1. ScRh4Al3 in R-3m, no. 166, at the lattice parameters of ScRh4Ga3: DFT (r2SCAN) C33 322.9 GPa, C44 95.13 GPa, VRH Poisson's ratio 0.279, aggregate compressional wave velocity VP 6.307 km/s, transverse sound velocity vt of the polycrystalline aggregate 3.495 km/s, Debye characteristic temperature from elastic data 479.2 K
2. HfMn2P2 in I4/mmm, no. 139: HSEsol C33 409.6 GPa, C44 137.1 GPa, VRH Poisson's ratio 0.275, aggregate compressional wave velocity VP 6.709 km/s, transverse sound velocity vt of the polycrystalline aggregate 3.737 km/s, Debye characteristic temperature from elastic data 534.5 K
3. Ni2CoCuIn8 in P422, no. 89, at the lattice parameters of Ni2AgCuIn8: DFT (PBEsol) C33 87.14 GPa, C44 22.55 GPa, VRH Poisson's ratio 0.337, aggregate compressional wave velocity VP 3.417 km/s, transverse sound velocity vt of the polycrystalline aggregate 1.694 km/s, Debye characteristic temperature from elastic data 211.4 K
4. ScAuHg in P4/mmm, no. 123: DFT (PBEsol) C33 160.7 GPa, C44 45.90 GPa, VRH Poisson's ratio 0.361
5. Sc6In2ON in P4/mmm: DFT (r2SCAN) C33 210.2 GPa, C44 83.15 GPa, VRH Poisson's ratio 0.203, aggregate compressional wave velocity VP 6.594 km/s, transverse sound velocity vt of the polycrystalline aggregate 4.024 km/s, Debye characteristic temperature from elastic data 507.9 K
6. Sc2SeTe2 in R-3m: r2SCAN+rVV10 C33 44.73 GPa, C44 14.54 GPa, VRH Poisson's ratio 0.221
7. AgScS2 in P3m1, no. 156: hybrid DFT (HSE06) C33 119.9 GPa, C44 13.91 GPa, VRH Poisson's ratio 0.351, aggregate compressional wave velocity VP 4.882 km/s, transverse sound velocity vt of the polycrystalline aggregate 2.340 km/s, Debye characteristic temperature from elastic data 283.8 K
8. Cs4KCuO2Te in P4/mmm, no. 123, at the lattice parameters of Cs4KCuO2Se: DFT (r2SCAN) C33 54.11 GPa, C44 4.19 GPa, VRH Poisson's ratio 0.358, aggregate compressional wave velocity VP 2.880 km/s, transverse sound velocity vt of the polycrystalline aggregate 1.353 km/s, Debye characteristic temperature from elastic data 139.1 K